| compound | space group | method | lowest optical phonon at the zone centre (negative if imaginary) [cm⁻¹] |
|---|---|---|---|
| monoclinic Ag3Au2Pd4 | C2/m, #12 | PET-OMat-S (machine-learned potential) | 58.10 |
| PbCoC2O6 | R-3m | SevenNet-l3i5 (machine-learned potential) | -164.3 |